Formula; Space group; System; Functional; Result
tetragonal LaBi₂O₄Cl; P4/mmm, No. 123; (001) biaxial strain, ε = -0.5%; vdW-DF-C09; harmonic mean of the directional hole effective masses 0.996 m_0
Zn3P2O8; P-1; -2.25% uniaxial strain along [010], other dimensions held; N12; harmonic mean of the directional hole effective masses 2.014 m_0
orthorhombic K₂CdSiTe₄; Fmm2, No. 42; (010) biaxial strain, ε = +2.25%; r2SCAN+rVV10; "harmonic mean of the directional hole effective masses 0.632 m_0; strain energy 5.046 meV/atom; mean biaxial stress (tension positive) 1.065 GPa"
PbSO3; P21/m; +3.6% shear strain between [010] and [100]; PBEsol; "harmonic mean of the directional hole effective masses 2.472 m_0; strain energy 1.501 meV/atom; tangential stress 0.971 GPa"